DFT results

the reaction CHNH* → CNH* + H* on Ru(10-11) by RPBE//rev-vdW-DF2 → activation barrier from the adsorbed reactant 0.78 eV